Calculated properties

Formula  Symmetry  Method  Mean electron effective mass [m_e]
KGaF4  P4/mmm  DFT (r2SCAN)  0.53
HHgOF  Pnma  AM05  0.38
CsSnH2Br  Cm  DFT (r2SCAN)  0.61
kesterite Cu2CdGeS4  -  DFT-PBEsol  0.08